Cl6HK2Sc (C2/m) | r2SCAN+rVV10 | energy offset between the first and second valence bands 0.05 eV
CaGaGeY (Amm2) | DFT (r2SCAN) | magnitude of the Ge quadrupole coupling constant 26.2 MHz | highest zero-field quadrupole resonance frequency of the Ge nuclei 4.36 MHz
H5NbSr (Pnnm) | DFT (r2SCAN) | volume per atom 11.1 Å³ per atom
Cs3InCl4 (Cmcm) | r2SCAN+rVV10 | hole eff. mass (a direction) 0.69 m_e | hole effective mass along [010] 1.7 m_e | mh* (∥ c) 7.0 m_e
BaNi3S3 (P6_3/m) | DFT (r2SCAN) | average net Bader charge per Ba atom 1.46 e | average net Bader charge per Ni atom 0.47 e | average net Bader charge per S atom -0.96 e
Ni3Sc2Sr (P4/mmm) | DFT (r2SCAN) | real part of the dielectric constant at a wavelength of 633 nm -2.9 | absorptive part ε2 of the complex permittivity for 633 nm light 9.9
Au2Pd3V (C2/m) | DFT (r2SCAN) | enthalpy of formation -0.16 eV/atom
AlBa3BrS4 (Pnma) | r2SCAN+rVV10 | EFG tensor eigenvalue Vzz for Al -1.00 ×10²¹ V/m² | Al-site field-gradient asymmetry parameter 0.19 | magnitude of the Al quadrupole coupling constant 3.54 MHz | highest zero-field quadrupole resonance frequency of the Al nuclei 1.06 MHz | EFG tensor eigenvalue Vzz for Br 4.50 ×10²¹ V/m² | Br-site field-gradient asymmetry parameter 0.85
Ba2Ag4In3Sn (P-4m2) | DFT (r2SCAN) | N(EF) 0.54 per eV per atom
CuGaSrZn2 (Imm2) | DFT (r2SCAN) | volume per atom 19.4 Å³ per atom
Br5Cs2OTc (I4mm) | r2SCAN + spin-orbit coupling | spin-orbit-induced spin splitting in the valence band 0.00 meV | conduction-band spin splitting 0.00 meV
Al3Cu2La3 (Cmcm) | DFT (r2SCAN) | intensity reflection coefficient at 450 nm 60 % | intensity reflection coefficient at 550 nm 61 % | intensity reflection coefficient at 633 nm 57 % | intensity reflection coefficient at 650 nm 57 %
LiSrUBr6 (P-31c) | hybrid DFT (HSE06) | theoretical minimum direct band gap 3.24 eV
As4Co4TiZr2 (Pm) | DFT (r2SCAN) | theoretical energy band gap 0.00 eV
Ir2MgSiSr (P4/nmm) | DFT (r2SCAN) | electron occupation of the 5d subshell per iridium atom 8.5 | occupied Ir 5d band center relative to the Fermi level -2.54 eV | electron occupation of the 3p subshell per silicon atom 2.9 | occupied Si 3p band center relative to the Fermi level -4.15 eV
CoO8P2Sb (P-1) | r2SCAN+U | me* (DOS) 1.3 m_e | effective density of states in the conduction band at 300 K 3.6e+19 per cm³ | energy difference from the first conduction band to the next with the same spin 0.40 eV | absolute energy difference between the majority- and minority-spin conduction band edges 0.02 eV | hole effective mass 15 m_e | hole DOS mass mdh 11 m_e